DFT results

SrHfO3 [C2/m]; r²SCAN; density ρ 6.910 g/cc; average nearest-neighbor distance ⟨dNN⟩ 2.099 Å; b 3.871 Å; cell parameter along the c axis 6.762 Å; angle β between the conventional lattice vectors a and c 96.54 °; average distance from Hf to its 6 nearest neighbors 2.110 Å [measured: SrHfO3 (perovskite): density 7.74 g/cm³ (from unit-cell volume)]
InBPSb [#160]; r²SCAN; density ρ 5.357 g/cc; average nearest-neighbor distance ⟨dNN⟩ 2.278 Å; lattice constant a 3.520 Å; cell parameter along the c axis 48.25 Å; mean distance between the boron site and the 4 closest atoms 2.148 Å
Ta3Mo [Immm]; GGA-PBEsol; density ρ 15.60 g/cc; average nearest-neighbor distance ⟨dNN⟩ 2.749 Å; lattice constant a 3.220 Å; b 4.597 Å; cell parameter along the c axis 9.187 Å; mean distance between the tantalum site and the 8 closest atoms 2.820 Å
Zn3RhGa2 [Immm]; r²SCAN; density ρ 7.635 g/cc; average nearest-neighbor distance ⟨dNN⟩ 2.567 Å; lattice constant a 2.777 Å; b 4.175 Å; cell parameter along the c axis 16.45 Å; average first-shell bond length around the Zn site 3.056 Å
wurtzite ZnSe [P63mc]; r²SCAN; density ρ 5.266 g/cc; average nearest-neighbor distance ⟨dNN⟩ 2.453 Å; lattice constant a 4.000 Å; cell parameter along the c axis 6.571 Å; average distance from Zn to its 4 nearest neighbors 2.454 Å [measured: density 5.26 g/cm³ (wurtzite, 300 K), a = 3.996, c = 6.55 Å (wurtzite)]
NaSr2InI2Br4 [#1], at 2 GPa; r²SCAN; density ρ 4.404 g/cc; average nearest-neighbor distance ⟨dNN⟩ 2.951 Å; minimum distance from Br to its nearest neighbors 2.810 Å; maximum distance from Br to its first-shell neighbors 3.616 Å; relative volume change -15.39 %
MoZnAl2 [I-4m2]; r²SCAN; density ρ 6.171 g/cc; average nearest-neighbor distance ⟨dNN⟩ 2.609 Å; lattice constant a 3.690 Å; cell parameter along the c axis 8.512 Å; mean distance between the molybdenum site and the 12 closest atoms 2.747 Å
CuInAl3GaSe8 [#160]; r²SCAN; density ρ 5.185 g/cc; average nearest-neighbor distance ⟨dNN⟩ 2.515 Å; lattice constant a 7.575 Å; cell parameter along the c axis 18.58 Å; mean distance between the selenium site and the 4 closest atoms 2.562 Å